Simulation summary

With HSE06 with spin–orbit coupling, we obtain for mobile holes (h⁺) in trigonal Ba3Hf2TiO9 (P-3m1) a Seebeck coefficient S at T = 300 K and doping concentration 1e+18 cm⁻³ of 739 uV/K, a Seebeck coefficient S at T = 300 K and doping concentration 1e+19 cm⁻³ of 541 uV/K, a Seebeck coefficient S at T = 300 K and doping concentration 1e+20 cm⁻³ of 344 uV/K and a Seebeck coefficient S at T = 300 K and doping concentration 1e+21 cm⁻³ of 160 uV/K.